Simulation summary

crystal, theory, TS F···Si distance (bond cleavage) [angstrom], TS F···H distance (bond formation) [angstrom], "ν‡ (magnitude of the imaginary frequency, fixed slab) [cm⁻¹]", net adsorbate charge at the transition state from Bader analysis [e], zero-point energy contribution to the forward activation barrier [eV]
reaction SiF* + H* → HF* + Si* on Si-terminated hexagonal MoSi2(10-11), rev-vdW-DF2, 2.00, 1.18, 849, -0.09, -0.10